First-principles data

Crystal & Theory & Remark & Reaction energy relative to isolated adsorbed species, without coadsorbate interactions [eV] \\
\hline
reaction IrF$_6$* + H* → IrF$_5$* + HF* on the Ir(100) surface & r²SCAN+rVV10//rev-vdW-DF2 & this method puts whole depositions too far uphill & -0.94 \\